Compound & Symmetry & Case & Method & Remark & Minimum site-exchange energy of two unlike atoms [eV] \\
\hline
BiCs3 & Fm-3m & - & r2SCAN+rVV10 & - & 4.67 \\
Fe3Mn5 & Cmmm & - & DFT (r2SCAN) & - & 0.14 \\
Nb6Si5 & Ibam & - & DFT (r2SCAN) & - & 3.40 \\
Sc3AsTe3 & I4_132 & elements: metals & r2SCAN+rVV10 & - & 1.05 \\
Zn2Ge2SbP3 & C2 & - & r2SCAN+rVV10 & - & 0.89 \\
ZnYCsTe3 & Cmcm & - & r2SCAN+rVV10 & - & 1.93 \\
Ag2SrSiSe4 & I222 & - & r2SCAN+rVV10 & - & 0.93 \\
Cu3Hf3N & Fd-3m & - & DFT (r2SCAN) & - & 2.19 \\
half-Heusler ScPdSb & F-43m & elements: metals & DFT (r2SCAN) & another defect is cheaper & 5.82 \\
SnCdAg2Te2Se2 & Fmm2 & - & DFT (r2SCAN) & - & 0.10 \\
ZnNi5Fe4 & Pmmm & - & DFT (r2SCAN) & - & 0.23 \\
FeSc6Sb2 & P-62m & - & DFT (r2SCAN) & - & 1.40 \\
MgIn2S4 & Fd-3m & - & DFT (r2SCAN) & - & 0.22 \\
Fe5ZrSi3 & P6_3/m & elements: metals & DFT (r2SCAN) & - & 0.59 \\
Cu2LiSi & Fm-3m & - & DFT (r2SCAN) & - & 0.56 \\
wurtz-kesterite ZnAg2SiS4 & - & - & DFT (r2SCAN) & - & 0.52 \\